Simulation summary

O_i near the a-HfO₂/a-InGa₃Zn₂O₈ interface, 5.9 Å into the amorphous InGa3Zn2O8 from interface 1, bonded to 1 Ga + 1 O + 1 Zn at charge 0, bonded to 3 Ga at charge -2
functional: TASK
remark: one site in one model; the glass itself may hold the carrier; includes a wider rearrangement of the stack; not converged with the cell's size; its depth differs with its charge; the same calculation in HSE06 missed its lab check
trap energy ET − EV for the 0/-2 transition, with respect to the a-InGa₃Zn₂O₈ valence band: 0.81 eV

C_O + H near the interface of amorphous Al₂O₃ on amorphous InGa₃Zn₂O₈, within non-crystalline InGa₃Zn₂O₈, 5.9 Å from interface no. 1
functional: HSE
remark: one site in one model; one charge is only metastable; the glass itself may hold the carrier; the passivant doesn't stay bonded at the defect; includes a wider rearrangement of the stack; an unsure charge correction; its depth differs with its charge; this method missed its lab check
trap energy ET − EV for the +7/+5 transition, with respect to the a-InGa₃Zn₂O₈ valence band: 3.04 eV